Formula & Space group & Method & Lowest zone-centre optic mode frequency (negative when imaginary) [cm⁻¹] \\
\hline
Hf$_2$Sn$_3$Se$_{10}$ & C2/m & r2SCAN+D3(BJ) & 22.29 \\
MoNi$_2$Si$_3$ & R3m & PET-OMat-S (machine-learned potential) & 106.6 \\